* Mg2Zn2Si4P3N5 (space group P1): r2SCAN (remark: doubtful: it includes the strain energy of another functional's geometry) excess enthalpy over a mechanical mixture of P21 MgZnSi2N4 and P21 MgZnSi2P4 100.1 meV/atom
* PtS2, neutral sulfur on the platinum site (S_Pt) in a sheet, 36 atoms per supercell: HSE06 calculated widest DOS gap near the Fermi level EF 1.599 eV, calculated gap between the highest occupied and lowest unoccupied levels 1.599 eV
* Cu2Al3 (space group P-3m1), (10-11) surface, 8.8 Å film: EAM (force field) E_surf 1.13 J m-2
* Y3Au3Sb4 (space group I-43d): r2SCAN calculated widest DOS gap near the Fermi level EF 0.788 eV, calculated gap between the highest occupied and lowest unoccupied levels 0.788 eV